DFT results

hexagonal SiC (4H, P6₃mc) containing 3.8×10²⁰ In atoms/cm³ in place of 0.781% of the C atoms, r2SCAN cell dimensions of the dopant-free crystal, periodic neutral dopants, h site 4-fold coordinated by Si, local point group 3m, spin-orbit effects excluded
functional: r²SCAN
remark: not checked against measurements; another form is close in energy, and other methods may prefer it
theoretical mean energy of the second-lowest minority-spin In p level in the gap (above the valence band edge): 1.62 eV
theoretical bottom of the second-lowest minority-spin In p level in the gap (above the valence band edge): 1.43 eV
theoretical top of the second-lowest minority-spin In p level in the gap (above the valence band edge): 1.85 eV
filling of the second-lowest minority-spin In p level in the gap: 51 %
share on In of the second-lowest minority-spin In p level in the gap: 32 %